Calculated properties

Crystal; Space group; System; Theory; Remark; Seebeck coefficient at 900 K (doping 1e+18 per cm³) [μV/K]; Seebeck coefficient at 900 K (doping 1e+19 per cm³) [μV/K]; Seebeck coefficient at 900 K (doping 1e+20 per cm³) [μV/K]; Seebeck coefficient at 900 K (doping 1e+21 per cm³) [μV/K]
wurtzite ZnSe; -; valence-band holes; r²SCAN + spin-orbit coupling; -; 662; 465; 273; 122
rhombohedral ZnTiF₆; R3̄; n-type carriers; r²SCAN + spin-orbit coupling; The electrons are so heavy that they may hop rather than move in bands, which the calculation assumes; -918; -720; -522; -322